At the TASK level, BrInO (space group Pmmn) shows a calculated excess of the least direct gap over the band gap in TASK of 0.16 eV.
At the TASK level, HT-CoLiO2 shows a calculated excess of the least direct gap over the band gap in TASK of 0.04 eV.
According to TASK, pyrite-type CoPS has a calculated excess of the least direct gap over the band gap in TASK of 0.33 eV.
At the TASK level, O2RbY (space group R-3m) shows a calculated excess of the least direct gap over the band gap in TASK of 0.17 eV.
According to TASK, AlO3Y (space group R-3c) has a calculated excess of the least direct gap over the band gap in TASK of 0.04 eV.
According to TASK, Al3Li2O8Sb (space group R-3m) has a calculated excess of the least direct gap over the band gap in TASK of 0.03 eV.
According to TASK, Be3I2Te2 (space group I-42d) has a calculated excess of the least direct gap over the band gap in TASK of 0.00 eV.